Task: estimate the HSE06+D3 result for a sheet of ordered In0.25Ga0.75Te0.25Se0.75 (space group Cm) (layer number N = 1) (remark: doubtful).
Answer: electron affinity χ 3.93 eV

Task: estimate the DFT-r2SCAN result for the (100) face of AgInGeO4 (space group I-4) (thickness t = 10.8 Å).
Answer: theoretical energy gap 1.22 eV

Q: What does rVV10 give for the neutral v_Cl defect (site 2 of 3) in SnCl2 (space group C2/m) (27-atom host supercell, Cl-rich regime)?
A: The energy of formation is 3.13 eV.

Q: What does DFT-HSE06 give for the (010) face of Ga6P2As3Sb (space group Cm) (thickness t = 12.0 Å)?
A: The theoretical lowest direct bandgap is 1.901 eV.

Q: What does DFT-HSE06 give for Ga12Sn3Sb6Te2S (space group Fmm2)?
A: The Ga4SnSb2Te–Ga4SnSb2S mixing energy (Fmm2 endmembers as reference) is 4.405 meV/atom.

Q: What does DFT-PBEsol give for the (100) face of Ag4ZnIn2 (space group C2/m) (thickness t = 5.8 Å)?
A: The surface energy is 0.81 J m⁻².

Q: What does DFT-PBEsol give for GeSi6C (space group Amm2)?
A: The D(E) averaged from about 0.4 eV below to about 0.4 eV above EF is 0.145 states/eV per atom.

Q: What does BEEF-vdW give for a neutral Os-on-Y antisite in YOs3B2 (space group P6/mmm) (36-atom cell, from the pure elements) (remark: doubtful: it includes the strain energy of another functional's geometry)?
A: The energy of formation is 3.00 eV.

Q: What does DFT-HSE06 give for the neutral v_Si defect (site 7 of 8) in SnGe2Si4 (space group Imm2) (periodic cell with 28 atoms)?
A: The theoretical gap between the highest occupied and lowest unoccupied levels is 0.000 eV.

Task: estimate the DFT-HSE06 result for a neutral Zr vacancy (15-fold site) in Zr3InC (space group C2/m) (30-atom cell).
Answer: D(E) averaged from about 0.4 eV below to about 0.4 eV above EF 0.464 states/eV per atom

Task: estimate the rev-vdW-DF2 result for a neutral Te vacancy (6-fold site) in Bi2Sb2S3Te3 (space group C2/m) (30-atom cell).
Answer: theoretical gap between the highest occupied and lowest unoccupied levels 0.000 eV

Q: What does PET-MAD-S 1.6 (machine-learned potential) give for Sc4BiTe3 (space group Cmmm)?
A: The E_form is -1.20 eV atom⁻¹.